The reaction P(SiH3)3(g) + Cl* → P(SiH3)2* + SiH3Cl(g) (exchange with a surface group; the two bonds swap partners) at a surface Si atom on (110) face of silicon capped with chlorine atoms (A = 1.25 nm² per surface cell) was studied in r2SCAN+rVV10 (remark: not checked against measurements; includes the strain of a crowded layer), where its adsorption energy before reaction (negative if bound) equals -0.37 eV, its reaction energy (from the separated reactants to the separated products) equals 0.54 eV, its reaction energy (from the separated reactants to the adsorbed products, before desorption) equals 0.32 eV and its desorption energy of the gaseous product equals 0.21 eV.
A Ga atom (bonded to 4 O at 1.83 to 1.86 Å) in amorphous gallium zinc oxide with an atomic Ga:Zn ratio of 1:2 (defect-free quenched configuration #1) was studied in HSE06 on r2SCAN geometries (remark: such values missed their lab check; a learned potential made the glass), where its quadrupole coupling C_Q of ⁷¹Ga equals 6.5 MHz.
Within optB88-vdW//rev-vdW-DF2, the reaction CH* → C* + H* on Al-terminated γ-TiAl(110) (remark: not checked against measurements) is found to have a reaction energy (each species adsorbed separately) of -0.04 eV.
The reaction P (adatom) + Sb (top layer) → P (top layer) + Sb (adatom) (incorporation of an adatom) on clean antimony-terminated silicon (001) surface, 2×1 (A = 2.36 nm² per surface cell) was studied in rev-vdW-DF2//r2SCAN+rVV10 (remark: not checked against measurements; includes a rearrangement of the surface), where its incorporation energy (negative if favourable) equals -0.85 eV.
Within r2SCAN, an O atom (bonded to 2 Ga and 1 Zn; 2.84 Å from the defect) at an O vacancy (charge 0; the missing O was bonded to 3 Ga; nearest metals Ga at 1.6 Å, Ga at 1.6 Å, Ga at 2.3 Å, Ga at 3.3 Å and Ga at 3.7 Å) in amorphous Ga-Zn oxide (Ga:Zn = 5:1) (remark: such values missed their lab check; a learned potential made the glass) is found to have a quadrupole coupling C_Q of ¹⁷O of 5.58 MHz and a field-gradient asymmetry η of 0.70.
S substituting for Al at the Σ11 (113)[1-10] symmetric tilt grain boundary in L12 Al3Sc (0.9 at/nm² of solute) was studied in PBEsol + Landauer transport (remark: the same calculation in r2SCAN missed its lab check on pure metals' clean boundaries; may not be converged), where its specific resistance added to the clean boundary's equals 0.050 fΩ m², its specific resistance equals 1.77 fΩ m², its mean electron reflection probability equals 50.4 % and its Landauer conductance per area equals 0.2853 ×10¹⁵ S/m².
An O atom (bonded to 1 In and 3 Zn; 3.17 Å from the defect) at an O vacancy holding two H (charge 0; as two H on metals; the missing O was bonded to 2 In and 1 Ga; nearest metals In at 1.8 Å, Ga at 2.1 Å, In at 2.4 Å, Ga at 3.1 Å and Zn at 3.4 Å) in amorphous mixed oxide of indium, gallium and zinc in the atomic proportions 3:1:2 was studied in r2SCAN (remark: such values missed their lab check; a learned potential made the glass; includes a lasting rearrangement of the glass), where its quadrupole coupling C_Q of ¹⁷O equals 2.86 MHz and its field-gradient asymmetry η equals 0.41.
Within transition-state theory on RPBE//r2SCAN+rVV10, the reaction Sn (second layer) + Si (top layer) → Sn (top layer) + Si (second layer) (direct exchange between the top two layers; the two bonded atoms swap places directly, with no adatom or vacancy to help) on biaxially strained Cl-covered Si(001)-(2×1), ε = +1.5% (A = 2.44 nm² per surface cell) (remark: not checked against measurements) is found to have a log10 of the rate constant of crossing the barrier in s⁻¹ (400 °C) of -9.3, a log10 of the rate constant of crossing the barrier in s⁻¹ (600 °C) of -4.0, a log10 of the rate constant of crossing the barrier in s⁻¹ (800 °C) of -0.8 and a log10 of the rate constant of crossing the barrier in s⁻¹ (1000 °C) of 1.5.
Within rev-vdW-DF2, near-surface N diffusion into the Si-terminated C54-TiSi<sub>2</sub>(111) slab (axes a < b < c, the most weakly bound atom of an adsorbed layer of 4.4 N atoms/nm² (3 per cell), with the others left on the surface, from its most stable site on the surface to that up to 2.15 Å deep) (remark: not checked against measurements; the clean surface is partly reconstructed) is found to have an overall barrier (without zero-point energy) of 1.45 eV, a zero-point correction to the barrier of -0.03 eV and a rate prefactor (300 °C) of 6.9e+12 s⁻¹.
Within r2SCAN, Al-terminated CsCl-type RuAl(100) with one adsorbed C atom per cell (142 Å² surface cell) (remark: not checked against measurements; a wider cell would probably scatter more) is found to have a fraction of reflected electrons that keep their in-plane wavevector of 0.73 and a fraction of electrons reflected into another band of 0.14.
Within r2SCAN-D4//PBE0-D3(BJ), the gas-phase reaction AlH2(OEt) → AlH + EtOH (remark: not checked against measurements) is found to have a reaction enthalpy at 298 K of 274.9 kJ/mol.
Within PBEsol ΔSCF on r2SCAN+rVV10 geometries, a surface O atom (bonded to H and Zn, and to In of the adsorbate; donating an H bond to O; 0.6 Å above the adsorbate-free surface's top heavy atom) beside the adsorbed product of the step O-InMe2* + H2O → O-InMe(OH)* + CH4 (earlier: InMe3 binds at O-H and loses Me as CH4) on hydroxylated wurtzite ZnO(0001), with 5.6 bridging OH per nm² (coverage 0.92 per nm²) (remark: its lab check passed, but had no case like this; the slab has an unscreened polarization field; the slab's own field lowers the top's lines by roughly 0.2 eV against the substrate's; the product may have lower forms) is found to have a core-level O 1s binding energy (from the vacuum level of the adsorbate-free surface, calibrated to one measured line) of 534.55 eV and a core-level O 1s binding-energy shift (relative to the substrate's own line) of 1.02 eV.
Within rev-vdW-DF2, NO on O/Ir(111) at an O precoverage of 9.7 atoms/nm² (in-plane cell area 1.03 nm²) (remark: this method missed its lab check on clean surfaces; the layer rearranges into a higher form than its reference, and a lower one may exist; the search may have missed a lower arrangement of the layer) is found to have an adsorption energy (negative if bound) of -1.47 eV and a change in adsorption energy from the clean surface (positive if weaker) of 0.77 eV.
the reaction MoI2* + H* → MoI* + HI* on Si-terminated tetragonal MoSi2(112) was studied in harmonic transition-state theory on r2SCAN+rVV10//rev-vdW-DF2 (remark: the same calculation in rev-vdW-DF2 missed its lab check on barriers; the saddle has no imaginary mode on a rigid slab), where its log10 of the forward rate constant in s⁻¹ (200 °C, per site at unit coverages) equals -9.9, its log10 of the forward rate constant in s⁻¹ (300 °C, per site at unit coverages) equals -5.9, its log10 of the forward rate constant in s⁻¹ (400 °C, per site at unit coverages) equals -3.1 and its log10 of the backward rate constant in s⁻¹ (300 °C, per site at unit coverages) equals 12.2.
Ga on Dy's site in Dy2O3 (Ia-3) (on the 8a site with 6 O neighbours at a mean 2.28 Å) was studied in r2SCAN with HSE06 band edges + a polaron self-interaction correction (remark: the host's gap may be too narrow; the carriers probably lie mostly on the host's atoms; 4f levels left out), where its transition level above valence band (+1/0) equals 0.88 eV and its transition level below conduction band (+1/0) equals 4.57 eV.
Within r2SCAN+rVV10, the reaction C5HF6O2* + H* → Hhfac at a full inhibitor layer of hexafluoroacetylacetone (enol) (bound by Hhfac + NH2* → C5HO2F6* + NH3; 1.7 per nm²) on a-Si<sub>3</sub>N<sub>4</sub> surface bearing 4.3 NH<sub>2</sub> groups and 4.3 NH groups per nm² (A = 1.16 nm² per cell) (remark: one patch of a glass that a learned potential made; the slab has a lower form) is found to have a Bader charge of the reacting Si atom at the transition state of 3.10 e, a Bader charge of the reacting N atom at the transition state of -1.84 e, a Bader charge of the reacting H atom at the transition state of 0.66 e and a Bader charge of the reacting O atom at the transition state of -1.18 e.